Simulation summary

compound, space group, case, functional, remark, result
α-cristobalite SiO2(101) surface with 4.9 single silanol groups per nm², -, "band of the bend of CH bonded to two C and Hf (the 5th highest in wavenumber of 7 such; one mode per cell) at the reacting site after the step O-H* + Hf(MeCp)2Me(OMe) → O-Hf(MeCp)Me(OMe)* + MeCpH, 1.6 nm² cell", r²SCAN+rVV10, such values missed their lab check in r2SCAN+rVV10; the product may have lower forms, ω_harm 913 1/cm
AlN(10-10) with OH and H coadsorbed one per site on all first-layer Al and N atoms respectively, -, "band of the O-H stretch of weakly hydrogen-bonded OH bonded to Al (3 modes per cell) at the reacting site before the step O-H* + SiMe3(NMe2) → O-SiMe3* + HNMe2, 0.9 nm² cell", r²SCAN+rVV10, -, intensity-weighted band center in the harmonic approximation 3751 1/cm; harmonic frequency with H replaced by D 2732 1/cm
4H-carborundum, P63mc, "complex formed by interstitial C and a vanadium dopant on a Si site, 4H polytype, charge 0, Cs symmetry, local vibrational mode: the highest of 3, mainly a stretch of C-C", r²SCAN, -, harmonic vibrational wavenumber 1520 1/cm; harmonic vibrational wavenumber after ¹²C → ¹³C isotopic substitution of the defect's C 1486 1/cm; wavenumber ν̃ in the harmonic approximation (C-13 replacing one C-12 atom 1.35 Å away from the defect's C) 1497 1/cm
amorphous HfO2 with a surface OH density of 6.7 nm⁻², -, "band of the Hf-Cl stretch of Cl bonded to Hf (one mode per cell) at the reacting site after the step O-H* + O-HfCl3* → (O)2HfCl2* + HCl (earlier: HfCl4 binds at O-H and loses Cl as HCl), 1.2 nm² cell", GGA-PBEsol, "such values missed their lab check in r2SCAN+rVV10; one small patch, and a learned potential made the glass; the product may have lower forms; less sure, as it couples to atoms that were held", ω_harm 309 1/cm
otherwise uncovered (001) face of silicon in its 2×1 reconstruction, -, "band of the bend of SiH bonded to two Si and Sn (the higher in wavenumber of 2 such; one mode per cell) at the reacting site before the step H* + H* → H2(g) (at the two atoms of one dimer (Si-H and Sn-H)), 2.4 nm² cell", r²SCAN+rVV10, -, ω_harm 623 1/cm; harmonic frequency with H replaced by D 464 1/cm
amorphous InGaZnO4 with a surface OH density of 6.9 nm⁻², -, "band of the O-H stretch of hydrogen-bonded OH bonded to two Zn (one mode per cell) at the reacting site after the step O-HfCl3* + H2O → O-HfCl2(OH)* + HCl (earlier: HfCl4 binds at O-H and loses Cl as HCl), 1.2 nm² cell", rev-vdW-DF2, "such values missed their lab check in r2SCAN+rVV10; one small patch, and a learned potential made the glass; other bonds also changed, which the equation doesn't show; the product may have lower forms", ω_harm 3360 1/cm
hydroxyl-covered (0001) face of alpha-Al2O3 with 15.3 bridged OH groups/nm², -, "band of the rock of CH2 bonded to C and Ru (mixed with the twist of CH2 bonded to C and Ru; the 2nd highest in wavenumber of 3 such; one mode per cell) at the reacting site after the step Ru(dmbd)(CO)3 → Ru(dmbd)(CO)2* + CO (dmbd = 2,3-dimethylbutadiene), 1.4 nm² cell", r²SCAN+rVV10, such values missed their lab check in r2SCAN+rVV10; the product may have lower forms, ω_harm 818 1/cm
bare (100) surface of TiN, -, "band of the N-Hf stretch of Hf bonded to three Cl and N (mixed with the Ti-N stretch of N bonded to Hf and five Ti; one mode per cell) at the reacting site after the step HfCl4 → HfCl3* + Cl*, 1.2 nm² cell", rev-vdW-DF2, such values missed their lab check in r2SCAN+rVV10; the product may have lower forms, ω_harm 582 1/cm
"fluorinated wurtzite ZnO(10-10), with 11.9 F per nm²", -, "band of the antisymmetric Zn-F stretch of F bonded to three Zn (mixed with the skeletal bend at Zn bonded to four F and O; skeletal bend at Zn bonded to two F and two O; 10 modes per cell), 1.3 nm² cell", rev-vdW-DF2, "such values missed their lab check in r2SCAN+rVV10; less sure, as it couples to atoms that were held", intensity-weighted band center in the harmonic approximation 355 1/cm
p(2×2) buckled-dimer reconstruction of clean Ge(100), -, "band of the rock of CH3 bonded to Si (mixed with the antisymmetric Si-C stretch of CH3 bonded to Si; the 2nd highest in wavenumber of 3 such; 2 modes per cell) at the reacting site after the step SiMe3(NMe2) → SiMe3* + NMe2*, 1.3 nm² cell", r²SCAN+rVV10, the product may have lower forms, intensity-weighted band center in the harmonic approximation 748 1/cm
bare InP(110), -, "band of the Mo-P stretch of P bonded to three In and Mo (mixed with the motion of the slab's own bonds; one mode per cell) at the reacting site after the step MoO2Cl2 → MoO2Cl* + Cl*, 1.5 nm² cell", GGA-PBEsol, the product may have lower forms, ω_harm 395 1/cm
H:Si0.5Ge0.5(100)-2×1 with both atoms of every dimer singly H-terminated, -, "band of the N-C stretch of CH2 bonded to C and N (mixed with the C-C stretch of CH3 bonded to C; the lower in wavenumber of 2 such; one mode per cell) at the reacting site after the step Si-H* + Hf(NEtMe)4 → Si-Hf(NEtMe)3* + HNEtMe, 1.2 nm² cell", r²SCAN+rVV10, one random arrangement of the alloy; the product may have lower forms, ω_harm 888 1/cm; harmonic frequency with H replaced by D 738 1/cm
clean Mo(110), -, "band of the bend of CH bonded to two C and Ru (mixed with the C-C stretch of CH bonded to two C and Ru; the highest in wavenumber of 6 such; 2 modes per cell) at the reacting site after the step RuCp2 → Ru(C5H5)* + C5H5*, 1.1 nm² cell", rev-vdW-DF2, such values missed their lab check in r2SCAN+rVV10; the product may have lower forms, intensity-weighted band center in the harmonic approximation 1407 1/cm
β-Si3N4(0001) surface terminated with 6.0 NH2 and 6.0 NH per nm², -, "band of the twist of NH2 bonded to Hf and Si (mixed with the rock of NH2 bonded to Si; the higher in wavenumber of 2 such; one mode per cell) at the reacting site after the step N-H* + N-Hf(NH2)3* → (N)2Hf(NH2)2* + NH3 (earlier: HfCl4 binds at N-H and loses Cl as HCl, then NH3 replaces the grafted group's Cl with NH2, releasing HCl (three times)), 1.5 nm² cell", r²SCAN+rVV10, such values missed their lab check in r2SCAN+rVV10; the product may have lower forms, ω_harm 967 1/cm; harmonic frequency with H replaced by D 761 1/cm
"Ir(111), with a quarter layer of O in fcc hollows (2×2)", -, "band of the bend of IrH bonded to 9 Ir (the higher in wavenumber of 2 such; one mode per cell) at the reacting site after the step Pt(MeCp)Me3 → C9H15Pt* + H* (Pt(MeCp)Me3 dissociates at a C-H bond of the ring's methyl), 1.0 nm² cell", r²SCAN+rVV10, such values missed their lab check in r2SCAN+rVV10; the product may have lower forms, ω_harm 539 1/cm; harmonic frequency with H replaced by D 382 1/cm
clean Ru(0001), -, "band of the Co-C stretch of CH bonded to two C and Co (mixed with the skeletal bend at CH bonded to two C and Co; one mode per cell) at the reacting site after the step CoCp(CO)2 → Co(C5H5)(CO)* + CO*, 1.0 nm² cell", r²SCAN+rVV10, such values missed their lab check in r2SCAN+rVV10; the product may have lower forms, ω_harm 358 1/cm; harmonic frequency with H replaced by D 337 1/cm